Calculated properties

Task: estimate the r²SCAN result for Mg2C (space group Fm-3m) (+3% biaxial strain in the (001) plane) (remark: without LO-TO splitting).
Answer: highest zone-center phonon 384 cm-1

Task: estimate the r²SCAN result for BaPbSSe (space group R3m) (remark: without LO-TO splitting).
Answer: highest zone-center phonon 196 cm-1

Q: What does rVV10 give for monoclinic Zr2HfNbSe8 (space group C2/m, no. 12) (remark: without LO-TO splitting)?
A: The highest zone-center phonon is 245 cm-1.

Q: What does r2SCAN+D3(BJ) give for rhombohedral LaF2Cl (space group R-3m, no. 166) (remark: without LO-TO splitting)?
A: The highest zone-center phonon is 384 cm-1.

Q: What does GGA-PBEsol give for MgZn2Te3 (space group Cmc21) (remark: without LO-TO splitting)?
A: The highest zone-center phonon is 247 cm-1.

Task: estimate the HSE result for monoclinic Cd2Si2PSbAs2 (space group C2, no. 5) (uniaxial strain ∥ [010]: -1%) (remark: without LO-TO splitting).
Answer: highest zone-center phonon 459 cm-1

Task: estimate the SevenNet-0 (machine-learned potential) result for orthorhombic Ir2PdCd3 (space group Cmmm, no. 65) (remark: without LO-TO splitting).
Answer: highest zone-center phonon 178 cm-1

Task: estimate the GGA-PBEsol result for monoclinic SrMgYWO6 (space group Cm, no. 8) (remark: without LO-TO splitting).
Answer: highest zone-center phonon 767 cm-1

Q: What does HISS give for tetragonal CaPdAl6 (space group P4/mmm, no. 123) (remark: without LO-TO splitting)?
A: The highest zone-center phonon is 413 cm-1.

Q: What does GGA-PBEsol give for monoclinic TaNb2N (space group C2/m, no. 12) (remark: without LO-TO splitting)?
A: The highest zone-center phonon is 700 cm-1.

Task: estimate the LDA result for monoclinic BiSAt (space group P2_1/m, no. 11) (ε = +4.5% along [100], all other strain components zero) (remark: without LO-TO splitting).
Answer: highest zone-center phonon 246 cm-1

Q: What does PET-OMAD-S (machine-learned potential) give for monoclinic Si4Ge3Sn (space group Cm, no. 8) (remark: without LO-TO splitting)?
A: The highest zone-center phonon is 480 cm-1.

Task: estimate the vdW-DF-cx result for trigonal Sr2TeI2 (space group P-3m1, no. 164) (ε_biax = +2% in the (0001) plane) (remark: without LO-TO splitting).
Answer: highest zone-center phonon 151 cm-1

Q: What does rVV10 give for monoclinic Sb2SSeTe (space group P2_1/m, no. 11) ((010)-plane biaxial strain: +3%, cell clamped out of plane) (remark: without LO-TO splitting)?
A: The highest zone-center phonon is 246 cm-1.

Q: What does GGA-PBEsol give for TaRh2Al (space group P4/mmm) (remark: without LO-TO splitting)?
A: The highest zone-center phonon is 339 cm-1.

Q: What does r²SCAN give for hexagonal Ti4ZnInO2 (space group P-6m2, no. 187) (remark: without LO-TO splitting)?
A: The highest zone-center phonon is 467 cm-1.